Q: What does r2SCAN+rVV10 give for a Ni monomer at a close-packed step on Pt(100)?
A: The shortest distance to an Pt atom at the bottom of the step is 2.45 Å, the Bader charge at the foot of the step is 0.54 e and the absolute value of the Hirshfeld magnetic moment at the step's foot is 1.33 μB.